1. adsorbed copper cluster of 5 atoms on clean InP(110), best structure from the search, no reaction with the substrate: r2SCAN+rVV10 (remark: this method missed its lab check; may include a change of the surface itself; an atom lies within the surface; includes a change of depth between the clusters; rests on an intact structure that is metastable against reacting with the surface) energy required to break up into separate 3- and 2-atom clusters on the surface 0.37 eV